First-principles data

optB88-vdW//r2SCAN+rVV10 run on methylated a-SiO2 (SiOCH model) with 2.8 Si-CH3 and 1.4 OH per nm², reaction C2F3O2* + H2 → CF3COOH + H* at a full inhibitor layer of CF3COOH (bound by CF3COOH + OH* → C2O2F3* + H2O; 0.7 per nm²), 1.45 nm² cell (remark: r2SCAN+rVV10 missed its lab check on layers' densities and losses; one patch of a glass that a learned potential made; the slab may have a lower form) finished: activation barrier (from the adsorbed state) = 1.88 eV, transition-state energy (relative to the separated reactants) = 1.73 eV, reaction energy (from the separated reactants to the adsorbed products) = 0.66 eV, reaction energy (from the separated reactants to the separated products) = 1.11 eV, desorption energy of the gaseous product = 0.44 eV